Task: estimate the SCAN result for B5PAs4 (R3m, rhombohedral).
Answer: electron effective mass 0.30 mₑ

Task: estimate the r²SCAN result for CdSiN2 (I-42d, tetragonal).
Answer: electron effective mass 0.32 mₑ

Task: estimate the mBJ result for Li2O (Pnma) (+1.5% uniaxial strain along [001], other dimensions held) (remark: doubtful: the differences between the cells may be largely numerical noise or rounding).
Answer: electron effective mass 0.79 mₑ

Q: What does PBEsol give for Al3Ga5As8 (R3m, rhombohedral) (-0.5% uniaxial strain parallel to [11-20])?
A: The electron effective mass is 0.05 mₑ.

Task: estimate the rVV10 result for BiInSe2 (R3m, rhombohedral) (uniaxial strain ∥ [1-100]: +1.5%, transverse dimensions constant).
Answer: electron effective mass 0.15 mₑ

Task: estimate the TM result for MgLiAsO4 (I-4, tetragonal).
Answer: electron effective mass 0.48 mₑ

Task: estimate the HSE06 result for LiLaTi2O6 (R3).
Answer: electron effective mass 1.20 mₑ

Task: estimate the HSE06 result for BaSr2Mg3O6 (C2) (+1.5% shear strain between [100] and [010]).
Answer: electron effective mass 0.41 mₑ

Q: What does PBEsol give for Rh2O3(II)-type Al2O3?
A: The electron effective mass is 0.36 mₑ.

Task: estimate the PBEsol result for EuFCl (P4/nmm, tetragonal) (uniaxial strain ∥ [001]: +2%, transverse dimensions constant).
Answer: electron effective mass 0.95 mₑ

Q: What does PBEsol+D3(BJ) give for RbCsH2 (P4/mmm, tetragonal)?
A: The electron effective mass is 0.36 mₑ.

Q: What does r²SCAN give for NbTaK2O6 (Cm, monoclinic) (+2% uniaxial strain parallel to [001]) (remark: doubtful)?
A: The electron effective mass is 0.62 mₑ.